First-principles data

Formula  Symmetry  Case  Method  γ_surf [J/m^2]
TaTi5O3  P31m, trigonal  (0001)-oriented surface  DFT-r2SCAN  1.54
In16PbSe7S16  P1, triclinic  (100)-oriented surface  DFT-r2SCAN  0.31